Formula  Symmetry  Theory  Computed widest gap near the Fermi level [eV]  Computed gap between filled and empty levels [eV]
LaAuO3  P21/m  CAM-B3LYP  6.534  6.534